Computed values

Crystal	Symmetry	System	Theory	Result	observed
silver gold rhenium chloride AgAuReCl6	No. 146	-	rSCAN	largest spin moment on one atom 2.219 μB	-
MnP-type iron monophosphide	No. 62	+3% isotropic strain within the (010) plane	r2SCAN meta-GGA	largest spin moment on one atom 1.416 μB; energy relative to the unstrained cell 24.34 meV/atom; mean in-plane stress, positive in tension 10.88 GPa	unstrained FeP (MnP type, Pnma): ordered moment 0.41 μB (for Fe, double-helix order)